Calculations on KAlF2Cl2 in P4/mmm, tetragonal with DFT (PBEsol) yield a lowest ω_opt(Γ) (< 0 if imaginary) of 104.7 1/cm.